1. H$_{2}$SO$_{5}$-mediated oxidation of the silicon model compound SiH$_{2}$(SiH$_{3}$)–H at the Si–H bond in aqueous solution, +3 explicit H2O, [preassociated etchant] = 1 M, one-step oxidation: ωB97M-V/SMD//B3LYP-D4 (remark: this method missed its lab check; the change with temperature is unreliable; B3LYP-D4 and ωB97M-V disagree, so the saddle may be misplaced; probably too high, as this functional overestimates saddles with a long O-O bond) Gibbs free energy barrier at 80 °C (largest rise from the reactants or any preceding minimum) 150.9 kJ/mol, log10 of the per-bond transition state theory rate in s⁻¹ at 80 °C with 1 M preformed etchant complex -9.4, Gibbs free energy barrier at 130 °C (largest rise from the reactants or any preceding minimum) 157.9 kJ/mol, log10 of the per-bond transition state theory rate in s⁻¹ at 130 °C with 1 M preformed etchant complex -7.5
2. breaking by F⁻ in the presence of NH$_{4}$⁺, in water, of the Si-Si bond of an edge SiF$_{2}$-Si on a ten-atom silicon cage capped with H (a (100)-face cluster model of silicon), 3 additional explicit water molecules, 1 M preassociated etchant, associative pathway: ωB97M-V/SMD//B3LYP-D4 (remark: this method missed its lab check; the change with temperature is unreliable) Gibbs free energy barrier at 80 °C (largest rise from the reactants or any preceding minimum) 48.4 kJ/mol, log10 of the per-bond transition state theory rate in s⁻¹ at 80 °C with 1 M preformed etchant complex 5.7
3. aqueous oxidation of Si(OSiH$_{3}$)(OH)$_{2}$-CH$_{3}$ (low-k organosilicate cluster model) at its Si-C bond by peracetic acid (PAA), multistep oxidation in 1 M etchant with 3 extra explicit solvent waters: ωB97M-V/SMD//B3LYP-D4 (remark: this method missed its lab check; the change with temperature is unreliable; B3LYP-D4 and ωB97M-V disagree, so the saddle may be misplaced; probably too high, as this functional overestimates saddles with a long O-O bond) Gibbs free energy barrier at 80 °C (largest rise from the reactants or any preceding minimum) 172.3 kJ/mol, log₁₀(k$_{TST}$/s⁻¹) per bond (80 °C, [etchant] = 1 M) -12.6
4. Si–Ge bond cleavage in Si(GeH$_{3}$)(OH)$_{2}$-GeH$_{3}$ (a cluster model of SiGe) by F⁻ in aqueous solution, no explicit water beyond the model, etchant concentration 1 mol·L⁻¹, associative mechanism: ωB97M-V/SMD//B3LYP-D4 (remark: this method missed its lab check; the change with temperature is unreliable; with so few waters the barrier may be far off; ωB97M-V's barriers for Ge and SiGe are far above those from measured etch rates) Gibbs free energy barrier at 80 °C (largest rise from the reactants or any preceding minimum) 18.4 kJ/mol, log₁₀(k$_{TST}$/s⁻¹) per bond (80 °C, [etchant] = 1 M) 10.2
5. hydrolysis of the Ge–O bond of Ge(OH)$_{3}$-OSiH$_{3}$ (a cluster model of SiGe oxide) in aqueous solution, extra explicit H2O: 6, medium: pure water, mechanism: associative: ωB97M-V/SMD//B3LYP-D4 (remark: this method missed its lab check; the change with temperature is unreliable) Gibbs free energy barrier at 80 °C (largest rise from the reactants or any preceding minimum) 56.4 kJ/mol, log10 of the Eyring rate constant per bond (s⁻¹) in pure water at 80 °C 4.5, Gibbs free energy barrier at 160 °C (largest rise from the reactants or any preceding minimum) 74.5 kJ/mol, log10 of the Eyring rate constant per bond (s⁻¹) in pure water at 160 °C 4.0
6. Ge(SiH$_{3}$)$_{3}$–SiH$_{3}$ + H$_{3}$O⁺(aq) (Ge–Si acid hydrolysis, SiGe cluster model), 3 additional explicit water molecules, 1 M etchant, dissociative pathway: ωB97M-V/SMD//B3LYP-D4 (remark: this method missed its lab check; the change with temperature is unreliable; ωB97M-V's barriers for Ge and SiGe are far above those from measured etch rates) Gibbs free energy barrier at 80 °C (largest rise from the reactants or any preceding minimum) 221.3 kJ/mol, log₁₀(k$_{TST}$/s⁻¹) per bond (80 °C, [etchant] = 1 M) -19.9, Gibbs free energy barrier at 160 °C (largest rise from the reactants or any preceding minimum) 234.7 kJ/mol, log₁₀(k$_{TST}$/s⁻¹) per bond (160 °C, [etchant] = 1 M) -15.3
7. cleavage of the In-O bond of an In(OH)$_{2}$(H$_{2}$O)-OZn(OH)(H$_{2}$O)$_{2}$ model cluster (oxide of In, Ga, Zn or Sn, e.g. IGZO, ITO) by HCl in water, pathway with the new ligand coordinating to the metal first, 3 additional explicit waters, preformed etchant complex at 1 mol/L: ωB97M-V/SMD//B3LYP-D4 (remark: this method missed its lab check; the change with temperature is unreliable; the metal has fewer neighbors than in many solids, so may react far more easily than its film; the metal may hold too few waters; ωB97M-V's barriers on metals are below measured ones; forms with a further bridge, which can be much lower, were left out) Gibbs free energy barrier at 80 °C (largest rise from the reactants or any preceding minimum) 35.1 kJ/mol, log10 of the per-bond transition state theory rate in s⁻¹ at 80 °C with 1 M preformed etchant complex 7.7
8. Hf-O bond breaking in the cluster Hf(OH)$_{3}$-OTi(OH)$_{3}$, modelling doped or mixed HfO$_{2}$, by H$_{2}$O$_{2}$ in aqueous solution, the O-O bond of H$_{2}$O$_{2}$ kept intact, 3 additional explicit water molecules, 1 M etchant, pathway in which the metal first binds the incoming group: ωB97M-V/SMD//B3LYP-D4 (remark: this method missed its lab check; the change with temperature is unreliable; the metal has fewer neighbors than in many solids, so may react far more easily than its film; the metal may hold too few waters; ωB97M-V's barriers on metals are below measured ones; forms with a further bridge, which can be much lower, were left out) Gibbs free energy barrier at 80 °C (largest rise from the reactants or any preceding minimum) 59.0 kJ/mol, log₁₀(k$_{TST}$/s⁻¹) per bond (80 °C, [etchant] = 1 M) 4.1